Q: What does WC give for MgZrF6 (Fm-3m)?
A: The calculated smallest direct gap is 6.889 eV.

Q: What does rVV10 give for ZrSe5 (No. 63) (uniaxially strained by -1.6% along [001]) (remark: doubtful)?
A: The lowest optical phonon at the zone centre (negative if imaginary) is -34.01 cm⁻¹.

Task: estimate the PBEsol result for Pd3AgCu2 (No. 164).
Answer: formation energy -0.06 eV per atom

Task: estimate the r2SCAN result for AuAlS2 (No. 122).
Answer: volume 20.8 Å³ per atom